Simulation summary

formula  space group  functional  surface energy [J/m²]
Bi2OS2(001) surface  P4/nmm  r2SCAN+D4  0.3